First-principles data

formula, symmetry, system, method, remark, result
Br6 Fe1 Ir1, "C2, monoclinic", "temperature: 300, mass of: Ir, mass: 117.0", "Boltzmann equation in r2SCAN+U+rVV10, with Ir's mass set to 117", without scattering by spins, "b-axis lattice thermal conductivity κ_l at room temperature from Boltzmann transport theory in r2SCAN+U, with one element assigned a different mass 3.89 W m-1 K-1; lattice thermal conductivity along the c axis at room temperature (BTE, r2SCAN+U, one element's mass altered) 1.16 W m-1 K-1"
Mn1 Ni1 O6 Tb2, "P2₁/c, monoclinic", "temperature: 300, grain: 50, mass of: Tb, mass: 45.0", "Boltzmann equation in r2SCAN+U, with Tb's mass set to 45", without scattering by spins, "b-axis lattice thermal conductivity κ_l at room temperature from Boltzmann transport theory in r2SCAN+U, with one element assigned a different mass 8.52 W m-1 K-1; lattice thermal conductivity along the c axis at room temperature (BTE, r2SCAN+U, one element's mass altered) 9.02 W m-1 K-1; orientation-averaged lattice thermal conductivity κ_lat with boundary scattering in 50 nm grains and a modified mass for one element (r²SCAN+U, BTE, T = 300 K) 5.35 W m-1 K-1"
Cu3 O4 Sr1, "Pm-3n, cubic", "temperature: 300, mass of: Sr, mass: 40.1", "Boltzmann equation in r2SCAN+U, with Sr's mass set to 40.1", without scattering by spins, "b-axis lattice thermal conductivity κ_l at room temperature from Boltzmann transport theory in r2SCAN+U, with one element assigned a different mass 12.41 W m-1 K-1; lattice thermal conductivity along the c axis at room temperature (BTE, r2SCAN+U, one element's mass altered) 12.41 W m-1 K-1"
CoGa₂O₄ (cobalt gallate), "Fd-3m, cubic", "temperature: 300, mass of: Ga, mass: 52.0", "Boltzmann equation in r2SCAN+U, with Ga's mass set to 52", without scattering by spins, "b-axis lattice thermal conductivity κ_l at room temperature from Boltzmann transport theory in r2SCAN+U, with one element assigned a different mass 24.74 W m-1 K-1; lattice thermal conductivity along the c axis at room temperature (BTE, r2SCAN+U, one element's mass altered) 24.74 W m-1 K-1"
O9 Pd4 Ta2, "P-3c1, trigonal", "temperature: 300, grain: 20, mass of: Pd, mass: 58.7", "Boltzmann equation in r2SCAN+U, with Pd's mass set to 58.7", without scattering by spins, "b-axis lattice thermal conductivity κ_l at room temperature from Boltzmann transport theory in r2SCAN+U, with one element assigned a different mass 6.33 W m-1 K-1; lattice thermal conductivity along the c axis at room temperature (BTE, r2SCAN+U, one element's mass altered) 5.72 W m-1 K-1; orientation-averaged lattice thermal conductivity κ_lat with boundary scattering in 20 nm grains and a modified mass for one element (r²SCAN+U, BTE, T = 300 K) 2.23 W m-1 K-1"
Mg1 O3 V1, "Cmcm, orthorhombic", "temperature: 300, mass of: Mg, mass: 50.9", "Boltzmann equation in r2SCAN+U, with Mg's mass set to 50.9", without scattering by spins, "b-axis lattice thermal conductivity κ_l at room temperature from Boltzmann transport theory in r2SCAN+U, with one element assigned a different mass 9.31 W m-1 K-1; lattice thermal conductivity along the c axis at room temperature (BTE, r2SCAN+U, one element's mass altered) 12.46 W m-1 K-1"
Gd2 O5 Ti1, "Pnma, orthorhombic", "temperature: 300, mass of: Gd, mass: 61.5", "Boltzmann equation in r2SCAN+U, with Gd's mass set to 61.5", without scattering by spins, "b-axis lattice thermal conductivity κ_l at room temperature from Boltzmann transport theory in r2SCAN+U, with one element assigned a different mass 11.27 W m-1 K-1; lattice thermal conductivity along the c axis at room temperature (BTE, r2SCAN+U, one element's mass altered) 6.20 W m-1 K-1"
Cu1 Mn1 O6 Sr3, "C2/c, monoclinic", "temperature: 300, grain: 50, mass of: Cu, mass: 300.0", "Boltzmann equation in r2SCAN+U, with Cu's mass set to 300", without scattering by spins, "b-axis lattice thermal conductivity κ_l at room temperature from Boltzmann transport theory in r2SCAN+U, with one element assigned a different mass 3.00 W m-1 K-1; lattice thermal conductivity along the c axis at room temperature (BTE, r2SCAN+U, one element's mass altered) 4.49 W m-1 K-1; orientation-averaged lattice thermal conductivity κ_lat with boundary scattering in 50 nm grains and a modified mass for one element (r²SCAN+U, BTE, T = 300 K) 2.16 W m-1 K-1"
Mg1 Mo2 O4, "Fd-3m, cubic", "temperature: 300, mass of: Mg, mass: 300.0", "Boltzmann equation in r2SCAN+U, with Mg's mass set to 300", without scattering by spins, "b-axis lattice thermal conductivity κ_l at room temperature from Boltzmann transport theory in r2SCAN+U, with one element assigned a different mass 16.92 W m-1 K-1; lattice thermal conductivity along the c axis at room temperature (BTE, r2SCAN+U, one element's mass altered) 16.92 W m-1 K-1"
quadruple perovskite YCu₃Mn₄O₁₂, -, "temperature: 300, mass of: Y, mass: 300.0", "Boltzmann equation in r2SCAN+U, with Y's mass set to 300", "without scattering by electrons or spins; metallic, and in good metals electrons carry most of the heat; the lattice part leaves out scattering by electrons, so may be too high", "b-axis lattice thermal conductivity κ_l at room temperature from Boltzmann transport theory in r2SCAN+U, with one element assigned a different mass 5.86 W m-1 K-1; lattice thermal conductivity along the c axis at room temperature (BTE, r2SCAN+U, one element's mass altered) 5.86 W m-1 K-1"
nickel orthosilicate spinel, -, "temperature: 300, mass of: Ni, mass: 24.3", "Boltzmann equation in r2SCAN+U, with Ni's mass set to 24.3", without scattering by spins, "b-axis lattice thermal conductivity κ_l at room temperature from Boltzmann transport theory in r2SCAN+U, with one element assigned a different mass 38.99 W m-1 K-1; lattice thermal conductivity along the c axis at room temperature (BTE, r2SCAN+U, one element's mass altered) 38.99 W m-1 K-1"
As3 Cl1 Mn5 O12, "P6₃/m, hexagonal", "temperature: 300, mass of: Cl, mass: 195.0", "Boltzmann equation in r2SCAN+U, with Cl's mass set to 195", without scattering by spins, "b-axis lattice thermal conductivity κ_l at room temperature from Boltzmann transport theory in r2SCAN+U, with one element assigned a different mass 1.58 W m-1 K-1; lattice thermal conductivity along the c axis at room temperature (BTE, r2SCAN+U, one element's mass altered) 3.66 W m-1 K-1"
Ba2 Co1 F14 Mg1 V2, "C2/c, monoclinic", "temperature: 300, mass of: Mg, mass: 87.6", "Boltzmann equation in r2SCAN+U, with Mg's mass set to 87.6", without scattering by spins, "b-axis lattice thermal conductivity κ_l at room temperature from Boltzmann transport theory in r2SCAN+U, with one element assigned a different mass 1.06 W m-1 K-1; lattice thermal conductivity along the c axis at room temperature (BTE, r2SCAN+U, one element's mass altered) 1.15 W m-1 K-1"
Bi1 In1 Mn1 O5, "Pbam, orthorhombic", "temperature: 300, mass of: In, mass: 27.0", "Boltzmann equation in r2SCAN+U, with In's mass set to 27", without scattering by spins, "b-axis lattice thermal conductivity κ_l at room temperature from Boltzmann transport theory in r2SCAN+U, with one element assigned a different mass 3.12 W m-1 K-1; lattice thermal conductivity along the c axis at room temperature (BTE, r2SCAN+U, one element's mass altered) 5.33 W m-1 K-1"
Ca1 Cu2 O3, "Cmmm, orthorhombic", "temperature: 300, mass of: Ca, mass: 87.6", "Boltzmann equation in r2SCAN+U, with Ca's mass set to 87.6", without scattering by spins, "b-axis lattice thermal conductivity κ_l at room temperature from Boltzmann transport theory in r2SCAN+U, with one element assigned a different mass 4.74 W m-1 K-1; lattice thermal conductivity along the c axis at room temperature (BTE, r2SCAN+U, one element's mass altered) 3.92 W m-1 K-1"
As1 K1 Ni1 O4, "R-3, rhombohedral", "temperature: 300, mass of: K, mass: 137.3", "Boltzmann equation in r2SCAN+U, with K's mass set to 137.3", without scattering by spins, "b-axis lattice thermal conductivity κ_l at room temperature from Boltzmann transport theory in r2SCAN+U, with one element assigned a different mass 3.22 W m-1 K-1; lattice thermal conductivity along the c axis at room temperature (BTE, r2SCAN+U, one element's mass altered) 2.18 W m-1 K-1"